Computed values

When the gas-phase dissociative ionization e⁻ + MoCl4(thf)2 → MoCl3(thf)2 + Cl⁺ + 2 e⁻ (thf: tetrahydrofuran) is calculated with B2GP-PLYP-D3(BJ)//ωB97X-D3(BJ) (remark: not checked against measurements), the thermochemical threshold E_th(0 K) is 15.92 eV.